Computed values

## zirconium tin germanide (ZrSnGe) [Cmcm]
r2SCAN results
NN Ge–Ge separation: 2.66 Å
NN Sn–Sn separation: 2.83 Å
nearest-neighbour bond length d(Zr–Ge): 2.90 Å

## AlHCl4 [C2/c]
r2SCAN+rVV10 results
nearest-neighbour bond length d(H–Cl): 1.56 Å
nearest-neighbour bond length d(Al–Cl): 2.30 Å

## intermetallic CoPdGa2 [P4/mmm]
r2SCAN results
nearest-neighbour bond length d(Co–Ga): 2.49 Å
nearest-neighbour bond length d(Pd–Ga): 2.66 Å

## Ba2UCmO6 [Fm-3m]
r2SCAN+U results
nearest-neighbour bond length d(U–O): 2.14 Å
nearest-neighbour distance d(Cm–O): 2.29 Å
nearest-neighbour bond length d(Ba–O): 3.14 Å

## Na2InCrSe4 [P2/m]
r2SCAN results
nearest-neighbour bond length d(Cr–Se): 2.60 Å
nearest-neighbour bond length d(In–Se): 2.74 Å
nearest-neighbour bond length d(Na–Se): 2.93 Å

## FrLiBeF4 [P21/c]
r2SCAN results
nearest-neighbour bond length d(Be–F): 1.55 Å
nearest-neighbour bond length d(Li–F): 1.82 Å
nearest-neighbour bond length d(Fr–F): 3.09 Å

## silver gold germanide (AgAu4Ge) [Amm2]
r2SCAN results
nearest-neighbour bond length d(Au–Ge): 2.87 Å
NN Ag–Ag separation: 2.89 Å
NN Au–Au separation: 2.89 Å

## Rb(O2)4F6 [P-1]
r2SCAN+rVV10 results
NN O–O separation: 1.17 Å
nearest-neighbour bond length d(O–F): 1.73 Å
NN F–F separation: 1.93 Å
nearest-neighbour bond length d(Rb–F): 2.89 Å

## sodium lanthanum cerium sulfide (Na3LaCe2S6) [C2/m]
r2SCAN+rVV10 results
nearest-neighbour bond length d(Ce–S): 2.86 Å
nearest-neighbour bond length d(La–S): 2.89 Å
nearest-neighbour bond length d(Na–S): 2.94 Å

## Ni2IrPdAl4 [R-3m]
r2SCAN results
nearest-neighbour bond length d(Ni–Al): 2.50 Å
nearest-neighbour bond length d(Ir–Al): 2.55 Å
nearest-neighbour bond length d(Pd–Al): 2.56 Å

## intermetallic TaNbVRh [P4mm]
r2SCAN results
nearest-neighbour bond length d(Nb–V): 2.70 Å
nearest-neighbour bond length d(Ta–V): 2.71 Å
nearest-neighbour bond length d(Ta–Rh): 2.74 Å

## intermetallic Sr4RhAg [C2/c]
r2SCAN results
nearest-neighbour bond length d(Sr–Rh): 3.07 Å
nearest-neighbour bond length d(Sr–Ag): 3.28 Å